1. Cu_Ru substitutional defect at the Σ7 (321)[-111] symmetric tilt GB in RuAl (CsCl type), one Ru atom replaced by solute per 1.00 nm² of GB, 1.4 Å from the boundary plane: r²SCAN (remark: not checked against measurements) segregation energy from a substitutional site in bulk RuAl (negative if bound) -0.03 eV
2. P substituting for Ru at the metastable form of the coincidence interface of RuAl(110) with O-terminated α-quartz SiO2(0001), one solute atom per 1.26 nm², matched at 10:6 surface cells, rotated by 0°, SiO2 strained by 1.1% and -1%: PBEsol (remark: not checked against measurements; an idealized interface, with no sites tried inside the SiO2; the partner has distorted; the clean interface may be only metastable; the interface was relaxed in a higher electronic state) segregation energy from a substitutional site in bulk RuAl (negative if bound) (most stable site) -3.76 eV
3. sulfur on Al sites in the RuAl(110) / Ti-terminated TiN(111) coincidence interface, substituting at the Al site of greatest compression, areal density one solute per 1.64 nm², 13:21 cell matching, rotation angle 11.3°, TiN in-plane strains of 1.7% and -1.2%: r²SCAN (remark: not checked against measurements; an idealized interface, with no sites tried inside the TiN) segregation energy from a substitutional site in bulk RuAl (negative if bound) 0.28 eV